Calculated properties

Co4Pt5 [I4/mmm] was studied in r2SCAN meta-GGA, where its site moments (Co) equals 2.19 μB.
tetragonal FeRh4AgGa2 [P4/mmm] was studied in r2SCAN meta-GGA, where its site moments (Fe) equals 3.42 μB and its site moments (Rh) equals 0.40 μB.
Within r2SCAN meta-GGA, rhombohedral EuCmO4 [R-3m] is found to have a site moments (Eu) of 5.93 μB and a site moments (Cm) of 5.55 μB.
cubic TaVFe4 [F-43m] was studied in r2SCAN meta-GGA, where its site moments (Ta) equals -0.56 μB, its site moments (V) equals -1.94 μB and its site moments (Fe) equals 2.23 μB.
hexagonal Y6RhAs2 [P-62m] was studied in r²SCAN+rVV10, where its site moments (Rh) equals 0.14 μB.
Within r2SCAN meta-GGA, Sc2Co5GeB2 [P4/mbm] is found to have a site moments (Sc) of -0.15 μB and a site moments (B) of -0.04 μB.
Within r2SCAN meta-GGA, hexagonal Y5AgSn3 [P6_3/mcm] is found to have a site moments (Sn) of -0.06 μB.
Within r2SCAN meta-GGA, triclinic Co4NiRh [P-1] is found to have a site moments (Ni) of 0.77 μB and a site moments (Rh) of 0.79 μB.
Within r²SCAN+rVV10, orthorhombic RaUS3 [Pnma] is found to have a site moments (U) of 1.87 μB.
rhombohedral CaLa2Ni8Pt [R-3m] was studied in r2SCAN meta-GGA, where its site moments (Ca) equals -0.04 μB and its site moments (La) equals -0.07 μB.
Within r2SCAN meta-GGA, hexagonal Zr4AuInC2 [P-6m2] is found to have a site moments (Au) of 0.05 μB.
Within r²SCAN+rVV10, triclinic C12H38CuO14S8 [P-1] is found to have a site moments (Cu) of 0.69 μB.